Computed values

According to HSE06 (partly with r2SCAN force constants) + T-matrix, O on Ge's site in diamond-cubic Ge (Fd-3m) (neutral, O relaxed off the site) (remark: not checked against measurements; from a small supercell, whose images affect the defect strongly; rough, as an atom is too loosely held to be harmonic; rough, as it relaxed to another structure than r2SCAN's; that move may be an artifact of one k-point; rough, as its distortion may be an artifact of one k-point) has a resonance frequency for phonon scattering of 0.84 THz.
According to PBEsol (partly with r2SCAN force constants) + T-matrix, substitutional palladium on the aluminum site (Pd_Al) in wurtzite aluminium nitride (#186) (neutral defect with 3 unpaired electrons) (remark: not checked against measurements; leaves out scattering by the defect's spin or reorientation) has a resonance frequency for phonon scattering of 3.0 THz.
According to PBEsol (partly with r2SCAN force constants) + T-matrix, substitutional copper on the aluminum site (Cu_Al) in α-aluminum(III) oxide (q = -2, Cu displaced from the lattice site after relaxation) (remark: not checked against measurements; the defect's scattering is probably a little low; a weak resonance can come from the cell's size) has a resonance frequency for phonon scattering of 2.6 THz.
According to HSE06 (partly with r2SCAN force constants) + T-matrix, substitutional manganese on the silicon site (Mn_Si) in 4H-carborundum (#186) (4H polytype, quasi-cubic Si site, q = +1, spin moment 2 μB) (remark: not checked against measurements; the defect's scattering is probably a little low; a weak resonance can come from the cell's size; leaves out scattering by the defect's spin or reorientation; from a small supercell, whose images affect the defect strongly) has a resonance frequency for phonon scattering of 6.2 THz.